{"compound": "methylated amorphous SiO2 as a model for SiOCH, with 2.8 Si–CH3 nm⁻² and 1.4 OH nm⁻²", "system": "reaction O-H* + HfCpCl3 → O-Hf(C5H5)Cl2* + HCl (HfCpCl3 = trichloro(cyclopentadienyl)hafnium), 1.45 nm² cell", "method": "r2SCAN+rVV10", "remark": "not checked against measurements; one patch of a glass that a learned potential made; the slab may have a lower form", "reaction energy to the adsorbed products, relative to the separated reactants [eV]": -0.58, "reaction energy including product desorption, relative to the separated reactants [eV]": -0.25, "product desorption energy [eV]": 0.33}
{"compound": "the reaction Mo(CH2CHCH2)2* + O* → Mo(CH2CHCH2)(CH2CHCH)* + OH* on Mo(110)", "method": "r2SCAN+rVV10//rev-vdW-DF2", "remark": "this method puts whole depositions too far uphill", "energy change of the surface reaction, each species adsorbed on its own [eV]": 1.13}
{"compound": "*CCHCHCHC → *CCHCCHC + *H over Ru(0001)", "method": "RPBE//rev-vdW-DF2", "remark": "not checked against measurements", "energy change of the surface reaction, each species adsorbed on its own [eV]": 0.69}